Task: estimate the r2SCAN+rVV10 result for Bi3Sb2TeY6 (space group C2/m, #12).
Answer: intensity reflection coefficient at 450 nm 39 %, intensity reflection coefficient at 550 nm 39 %, intensity reflection coefficient at 633 nm 39 % and intensity reflection coefficient at 650 nm 39 %

Q: What does r2SCAN meta-GGA give for ScTi3 (space group P63/mmc, #194)?
A: The intensity reflection coefficient at 450 nm is 58 %, the intensity reflection coefficient at 550 nm is 58 %, the intensity reflection coefficient at 633 nm is 57 % and the intensity reflection coefficient at 650 nm is 57 %.

Q: What does r2SCAN meta-GGA give for Ir6Sc5Ti (space group Immm, #71)?
A: The intensity reflection coefficient at 450 nm is 37 %, the intensity reflection coefficient at 550 nm is 46 %, the intensity reflection coefficient at 633 nm is 55 % and the intensity reflection coefficient at 650 nm is 57 %.

Task: estimate the r2SCAN meta-GGA result for ErNiSi2 (space group Cmcm, #63).
Answer: intensity reflection coefficient at 450 nm 46 %, intensity reflection coefficient at 550 nm 50 %, intensity reflection coefficient at 633 nm 47 % and intensity reflection coefficient at 650 nm 46 %

Task: estimate the r2SCAN meta-GGA result for GaPd2Sm (space group Pnma, #62).
Answer: intensity reflection coefficient at 450 nm 51 %, intensity reflection coefficient at 550 nm 51 %, intensity reflection coefficient at 633 nm 54 % and intensity reflection coefficient at 650 nm 54 %

Task: estimate the r2SCAN meta-GGA result for B2La3Pt7 (space group R-3m, #166).
Answer: intensity reflection coefficient at 450 nm 45 %, intensity reflection coefficient at 550 nm 51 %, intensity reflection coefficient at 633 nm 57 % and intensity reflection coefficient at 650 nm 58 %

Q: What does r2SCAN meta-GGA give for CuGe2Ni3 (space group Imma, #74)?
A: The intensity reflection coefficient at 450 nm is 45 %, the intensity reflection coefficient at 550 nm is 51 %, the intensity reflection coefficient at 633 nm is 53 % and the intensity reflection coefficient at 650 nm is 54 %.

Task: estimate the r2SCAN meta-GGA result for O6SbSr2Zn (space group R-3, #148).
Answer: intensity reflection coefficient at 450 nm 5 %, intensity reflection coefficient at 550 nm 3 %, intensity reflection coefficient at 633 nm 10 % and intensity reflection coefficient at 650 nm 10 %

Task: estimate the r2SCAN+rVV10 result for Au3Ba2PdSb4 (space group P-4m2, #115).
Answer: intensity reflection coefficient at 450 nm 48 %, intensity reflection coefficient at 550 nm 44 %, intensity reflection coefficient at 633 nm 43 % and intensity reflection coefficient at 650 nm 43 %

Q: What does r2SCAN meta-GGA give for trinickel silicide (space group Pmmn, #59)?
A: The intensity reflection coefficient at 450 nm is 53 %, the intensity reflection coefficient at 550 nm is 59 %, the intensity reflection coefficient at 633 nm is 60 % and the intensity reflection coefficient at 650 nm is 61 %.

Q: What does r2SCAN meta-GGA give for GaPd4TiZn2 (space group P4/mmm, #123)?
A: The intensity reflection coefficient at 450 nm is 49 %, the intensity reflection coefficient at 550 nm is 55 %, the intensity reflection coefficient at 633 nm is 53 % and the intensity reflection coefficient at 650 nm is 52 %.

Task: estimate the r2SCAN meta-GGA result for Ti2CrIr (space group P4/mmm).
Answer: intensity reflection coefficient at 450 nm 54 %, intensity reflection coefficient at 550 nm 53 %, intensity reflection coefficient at 633 nm 55 % and intensity reflection coefficient at 650 nm 55 %

Task: estimate the r2SCAN meta-GGA result for Au2Ta2V (space group I4/mmm, #139).
Answer: intensity reflection coefficient at 450 nm 55 %, intensity reflection coefficient at 550 nm 52 %, intensity reflection coefficient at 633 nm 51 % and intensity reflection coefficient at 650 nm 51 %

Q: What does r2SCAN meta-GGA give for PbPd6Sc (space group P4/mmm, #123)?
A: The intensity reflection coefficient at 450 nm is 62 %, the intensity reflection coefficient at 550 nm is 60 %, the intensity reflection coefficient at 633 nm is 58 % and the intensity reflection coefficient at 650 nm is 58 %.

Q: What does r2SCAN meta-GGA give for Sc3SnSe2 (space group Immm)?
A: The intensity reflection coefficient at 450 nm is 39 %, the intensity reflection coefficient at 550 nm is 41 %, the intensity reflection coefficient at 633 nm is 42 % and the intensity reflection coefficient at 650 nm is 42 %.

Q: What does r2SCAN+rVV10 give for AsSn5Te4 (space group I4, #79)?
A: The intensity reflection coefficient at 450 nm is 70 %, the intensity reflection coefficient at 550 nm is 74 %, the intensity reflection coefficient at 633 nm is 76 % and the intensity reflection coefficient at 650 nm is 76 %.